formula; case; functional; remark; result
surface reaction cyclo[CH2CH2CH2CH2CH2](ads) → cyclo[CH2CH2CH2CH2CH](ads) + H(ads) on Mo(321); -; harmonic transition-state theory on r²SCAN+rVV10//rev-vdW-DF2; the same calculation in rev-vdW-DF2 missed its lab check on barriers; "log10 of the rate constant of the forward reaction in s⁻¹ at 200 °C 10.7; log10 of the rate constant of the forward reaction in s⁻¹ at 300 °C 11.0; log10 of the rate constant of the forward reaction in s⁻¹ at 400 °C 11.3; log10 of the reverse rate coefficient in s⁻¹ per surface site at 300 °C, for unit coverages of the reacting species 0.1; log10 of the reactive sticking probability at 300 °C 0.0"
elementary step SiCl4* + * → SiCl3* + Cl* on tetragonal MoSi2(112) with Si termination; -; rev-vdW-DF2; -; "stretched Si-Cl bond length in the TS geometry (bond breaking) 2.16 Å; TS imaginary mode frequency with a frozen slab (absolute value) 148 cm-1; transition-state net Bader charge of the adsorbate -0.30 e; ZPE(TS) − ZPE(reactant state) -0.03 eV"
the transition state of the gas-phase reaction Hf(N(CH3)2)4 + cyclo[NHSiH2NHSiH2] → Hf(cyclo[NSiH2NHSiH2])(N(CH3)2)3 + HN(CH3)2; "singlet path; second reactant: a molecular model of a silazane ring of two Si; surface modeled: silicon nitride"; ωB97X-D3(BJ); -; "r(Hf–N) for the bond being broken 2.23 Å; MBO(Hf–N) for the breaking bond 0.63; r(H–N) for the bond being broken 1.21 Å; MBO(H–N) for the breaking bond 0.49; d(Hf–N) of the forming bond 2.31 Å; forming-bond Hf-N Mayer BO 0.47"
amorphous MoO3 (a proxy for native Mo oxide) versus amorphous SiO2 at OH coverages of 4.1 and 4.1 nm⁻² respectively; initial uptake of HfI4 with no inhibitor, under 10 Pa of precursor; transition-state theory on optB88-vdW//r²SCAN+rVV10 (no better than guessing on published processes); "r2SCAN+rVV10 missed its lab check on sticking probabilities; first steps on ideal surfaces, not a film's selectivity; one patch of a glass that a learned potential made; the reference surface relaxed to a lower form; the slab has a lower form; this approach missed its lab check on selectivity"; "decimal log of the ratio of uptake rates on oxidized Mo and on SiO2 at 150 °C 0.0; decimal log of the ratio of uptake rates on oxidized Mo and on SiO2 at 250 °C 0.0; decimal log of the ratio of uptake rates on oxidized Mo and on SiO2 at 350 °C 0.0"
OH-terminated wz-CoO(0001), 5.7 bridge-bonded OH per nm², a model for cobalt's native oxide; "reaction Ru(tmm)(CO)3 → C7H5O3Ru* + H* (by C-H scission, and then H2O leaves to the gas; Ru(tmm)(CO)3 = tricarbonyl(trimethylenemethane)ruthenium) at a full inhibitor layer of acetic acid (bound by AcOH + OH* → C2H3O2* + H2O; 5.7 per nm²), less one molecule per cell,, 1.40 nm² surface unit cell, gas-phase pressure of 10 Pa"; transition-state theory on HSE06-D3(BJ)//r²SCAN+rVV10; "not checked against measurements; from a constrained structure, not a true saddle; the highest top is that of the by-product's leaving; the true top may be higher; with estimated vibrations"; "log10(net TOF / s⁻¹) at 150 °C, without competing reactions -18.6; log10(net TOF / s⁻¹) at 250 °C, without competing reactions -15.2; log10(net TOF / s⁻¹) at 350 °C, without competing reactions -12.8"
the aqueous equilibrium [Pb(H2O)6]²⁺ + HO2⁻ ⇌ [Pb(HO2)(H2O)4]⁺ + 2 H2O; ligand, in any protonation state: peroxide; PBE0-D3(BJ)/SMD//B3LYP-D4 with no outer waters; "the same calculation in ωB97M-V/SMD missed its lab check; the method's mean absolute error on like measurements is 8.8 log units"; log stability constant (log₁₀ K) at 25 °C 12.5
gaseous SiCl2(NCMe)⁺; doublet, cation of: (acetonitrile)dichlorosilicon; ωB97X-D3(BJ); -; "q_Hirshfeld(Si) 0.47 e; net charge on each Cl atom from Hirshfeld population analysis 0.01 e; Hirshfeld charge on the acetonitrile ligand 0.52 e; Si Hirshfeld spin population 0.68; Hirshfeld ρs per Cl atom 0.12; Hirshfeld spin population on the acetonitrile ligand 0.08"
amorphous In-Ga-Zn-O (In:Ga:Zn = 3:1:1); "O atom (bonded to 2 In, 1 Ga and 1 Zn; 3.78 Å from the defect) at interstitial H (charge +1; as a hydroxyl; nearest metals Zn at 2.4 Å, In at 2.6 Å, Ga at 2.7 Å, In at 3.1 Å and In at 3.1 Å)"; HSE06 on r²SCAN geometries; "such values missed their lab check; a learned potential made the glass; the sign means little, as η is near 1"; NQCC C_Q for ¹⁷O 2.39 MHz